DFT results

Calculations on a Zr atom (in C4H11N2Zr; bonded to 2 N and C, and to 2 O of the surface) of the adsorbed product of the step O-Zr(NMe2)3* → O-Zr(NMe2)(NMeCH2)* + HNMe2 (earlier: Zr(NMe2)4 binds at O-H and loses NMe2 as HNMe2) on hydroxylated (1̄11) face of monoclinic-phase ZrO₂ bearing 4.5 bridging OH groups per square nanometer (surface coverage 0.75 nm⁻²) with r2SCAN+rVV10 (remark: the product may have lower forms) yield a shortest bond length Zr-N of 2.03 Å, a longest bond length Zr-N of 2.16 Å, a bond length Zr-C of 2.35 Å, a shortest bond length Zr-O (to the surface) of 1.93 Å, a longest bond length Zr-O (to the surface) of 2.05 Å and a height above the adsorbate-free surface's top heavy atom of 1.0 Å.